CuAuK$_{2}$Se$_{2}$ (space group C2/m, No. 12) | SevenNet-0 (machine-learned potential) | ΔH$_{f}$: -0.7 eV per atom
SnPb$_{2}$ZnTe$_{4}$ (space group P2/m, No. 10) | DFT-r2SCAN | ΔH$_{f}$: -0.3 eV per atom
Li$_{3}$SbSe$_{3}$S (space group Cm, No. 8) | BEEF-vdW | ΔH$_{f}$: -0.8 eV per atom
NiGeSb (space group R$\bar{3}$m, No. 166) | DFT (LDA) (remark: doubtful: it includes the strain energy of another functional's geometry) | ΔH$_{f}$: -0.2 eV per atom
ScSbSe3 (space group P21/m) | DFT-r2SCAN (remark: doubtful: it includes the strain energy of another functional's geometry) | ΔH$_{f}$: -1.1 eV per atom
ordered Cs$_{0.5}$K$_{0.5}$S (space group Imm2, No. 44) | DFT-PBEsol | ΔH$_{f}$: -0.9 eV per atom
CdAg$_{2}$O$_{4}$ (space group I4$_{1}$/a, No. 88) | DFT (LDA) | ΔH$_{f}$: -0.5 eV per atom
ordered HfS$_{0.25}$Se$_{1.75}$ (space group P3m1, No. 156) | MACE-MPA-0 (machine-learned potential) (remark: doubtful: it includes the strain energy of another functional's geometry) | ΔH$_{f}$: -1.4 eV per atom
VNb$_{3}$Ta$_{2}$ (space group R$\bar{3}$m, No. 166) | DFT-PBEsol | ΔH$_{f}$: 0.1 eV per atom
GaAl2N3 (space group Imm2) | SCAN+rVV10 | ΔH$_{f}$: -1.4 eV per atom
Cu$_{2}$SrO$_{3}$ (space group Pmmn, No. 59) | DFT-r2SCAN | ΔH$_{f}$: -1.5 eV per atom
Al$_{6}$TeSe$_{5}$ (space group C2/m, No. 12) | AM05 (remark: doubtful: it includes the strain energy of another functional's geometry) | ΔH$_{f}$: -0.3 eV per atom
ordered Ga$_{0.6}$In$_{0.4}$P$_{0.8}$Sb$_{0.2}$ (space group Imm2, No. 44) | DFT (LDA) | ΔH$_{f}$: -0.2 eV per atom
thallium hexafluoroantimonate (space group R$\bar{3}$, No. 148) | DFT-HSE06 | ΔH$_{f}$: -2.4 eV per atom
BaNiCl6 (space group R-3m) | DFT (LDA) | ΔH$_{f}$: -1.4 eV per atom
TaZrV2N4 (space group Pmm2) | DFT-HSE06 | ΔH$_{f}$: -1.2 eV per atom